## Cs4MgAsP (space group #160)
DFT-PBEsol results
compression modulus: 13 GPa

## Pt2Ni2Cu5Al (space group C2), (100) surface, 4.2 Å film
HISS results
WF: 5.02 eV